Simulation summary

Within DFT (r2SCAN), MnCo2B4 in Immm is found to have a volume of 7.7 Å³/atom.

Within r2SCAN+U+rVV10, Tc3ScCu3SmO12 in R-3 (remark: 4f moments left out) is found to have a net magnetic moment of 0.30 μB/atom.

Within DFT (r2SCAN), Ba$_2$Mn$_2$Ni$_5$ZnGe$_2$As$_2$ in #139 is found to have a largest atomic moment of 3.89 μB, a magnetisation of 0.00 T, a size of the spin polarisation at Fermi level of 0.00 % and a lead of parallel spins over the best other order of -409 meV per magnetic atom.

Ca$_2$TiTcO$_6$ in #14 was studied in hybrid DFT (HSE06), where its theoretical band gap equals 2.09 eV.

Ga$_4$Al$_2$Te$_3$S$_3$ in #8 was studied in evGW0, where its theoretical band gap equals 1.89 eV.

Mg$_2$CdBi$_2$ in #164 was studied in r2SCAN+rVV10, where its formation energy equals -0.14 eV/atom.

Within r2SCAN+rVV10, LaAl$_2$PBr$_6$ in #13 is found to have a formation energy of -1.46 eV/atom.

The (21-30) surface of Mo2Mn3Si in P63/mmc was studied in r2SCAN+rVV10, where its work function equals 4.07 eV.

Within r2SCAN with the coupling to phonons, Mn$_2$MoSi in #225 is found to have a Sommerfeld coefficient γ in r2SCAN of 5.02 mJ/(mol K²).

CuZn$_2$AlTe$_4$ in #121 was studied in derived from VASP (BEEF-vdW) and from the RPA on formation and cohesion (on r2SCAN's orbitals), where its disagreement between the RPA's formation energy and the functional's equals 0.15 eV per atom.

Within r2SCAN+U+rVV10, BiTiSiO$_5$ in #129 is found to have a formation energy of -2.38 eV/atom.

Within r2SCAN+rVV10, Ag7Sb in P4/mmm is found to have a formation energy of 0.03 eV/atom.